Computed values

Q: What does rev-vdW-DF2 give for interstitial B in the Ru(101̄1) subsurface (B in its lowest-energy position at depths up to 2.15 Å, 1.5 atoms nm⁻²) (remark: this method missed its lab check on pure metals; a host atom moved far off its site)?
A: The energy of absorption per B atom from BH₃ gas with release of 3/2 H₂ gas (negative if exothermic) is -0.79 eV and the energy difference ΔE with respect to B at the surface adsorption site is 1.44 eV.

Q: What does BEEF-vdW on rescaled rev-vdW-DF2 geometries give for subsurface interstitial Cl under the Mo/Si-terminated tetragonal MoSi2(110) surface (1.9 Cl atoms/nm², most stable site 2.15 to 4.3 Å deep) (remark: the same calculation in rev-vdW-DF2 missed its lab check on pure metals; metastable, as a structure with a displaced host atom lies over 1 eV lower)?
A: The Cl absorption energy relative to gas-phase HCl − ½ H₂ (negative = exothermic) is 8.45 eV and the energy difference ΔE with respect to Cl at the surface adsorption site is 9.76 eV.

Task: estimate the RPBE on rescaled rev-vdW-DF2 geometries result for subsurface interstitial B under the Cu(100) surface (1.7 B atoms/nm², most stable site 2.15 to 4.3 Å deep) (remark: the same calculation in rev-vdW-DF2 missed its lab check on pure metals).
Answer: energy of absorption per B atom from BH₃ gas with release of 3/2 H₂ gas (negative if exothermic) 0.64 eV and energy difference ΔE with respect to B at the surface adsorption site 0.50 eV